At the ωB97M-V//ωB97X-D3(BJ) level, gaseous ScCl(NiPr2) (name: chloro(diisopropylamido)scandium) (remark: not checked against measurements) shows an adiabatic ionization energy (the cation is rearranged) of 5.62 eV.
At the rev-vdW-DF2//r²SCAN+rVV10 level, HBr on the AlN(0001) surface with three F atoms per four top-layer Al (not dissociated, surface concentration 1.00E14 cm-2) (remark: not checked against measurements; the slab has an unscreened polarization field; at best metastable, as a reacted form is lower in r2SCAN+rVV10; a bond of the surface opens) shows an adsorption energy (negative if bound) of -0.91 eV.
According to r²SCAN+rVV10//rev-vdW-DF2, ring opening of adsorbed cyclo[CCHCH(O)CHCH] to CHCCHCHCHO* on Pt(111) (remark: the same calculation in rev-vdW-DF2 missed its lab check) has an activation barrier from the adsorbed reactant of 0.90 eV.
At the ωB97M-V//ωB97X-D3(BJ) level, a gas-phase MoO2Br2 + SiHCl → MoO2(SiHBrCl)Br insertion intermediate (2S+1 = 1, both reactant-side and product-side bonds present) (remark: not checked against measurements) shows an enthalpy at 298 K relative to the separated reactants of -142.8 kJ/mol.
At the transition-state theory on r²SCAN+rVV10 with PBEsol's prefactor level, a single Co adatom on Cu(111) with Mo in a quarter of its top layer (remark: not checked against measurements; functionals disagree on its spin; the added element's arrangement is assumed; only a scale, as the barrier is under 3 kT) shows a rate per path of hopping in the easiest direction (25 °C) of 1.8e+11 s⁻¹, a rate per path of hopping in the easiest direction (100 °C) of 3e+11 s⁻¹, a rate per path of hopping in the easiest direction (250 °C) of 5.6e+11 s⁻¹ and a rate per path of hopping in the easiest direction (400 °C) of 7.9e+11 s⁻¹.
At the r²SCAN ΔSCF on r²SCAN+rVV10 geometries level, a surface W atom (bonded to 10 W, and to Cl and Si of the adsorbate; 0.1 Å above the adsorbate-free surface's top heavy atom) beside intact adsorbed SiH2Cl2 on clean W(110) (adsorbed at an areal density of 0.88/nm²) (remark: its lab check passed, but had no case like this; at best metastable, as a reacted form is lower) shows a core-level W 4f7/2 binding energy (from the Fermi level, calibrated to one measured line) of 31.30 eV, a core-level W 4f7/2 binding-energy shift (relative to the substrate's own line) of -0.09 eV, an initial-state part of the W 4f7/2 shift (relative to the substrate's own line) of 0.10 eV and a final-state (screening) part of the W 4f7/2 shift (relative to the substrate's own line) of -0.19 eV.
At the r2SCAN level, an extra Ar atom in amorphous Ti35Si22N43 (mean over cells, without zero-point energy) (remark: not checked against measurements; a most stable site has a host atom moved to another place, and a lower one may have been missed; leaves out a cell with no converged saddle; for H in metallic glasses such barriers are mostly above the measured ones; a learned potential made the glass) shows an activation energy of diffusion of 4.60 eV.
According to LDA, a bilayer of GaSe-type Ga2SSe (S-Ga-Ga-Se from the bottom) on GaSe in AbbA CaaC stacking (site order bottom to top, uppercase = anion, coherently strained layers) (remark: not checked against measurements) has an energy relative to AbbA BccB stacking of 2.94 meV per unit cell, an interlayer spacing between the facing atomic planes of 3.057 Å, an electrostatic potential step (vacuum above minus below) of 216.3 mV, an interlayer shear mode of rigid layers of 14.5 cm-1 and an interlayer breathing mode of rigid layers of 26.0 cm-1.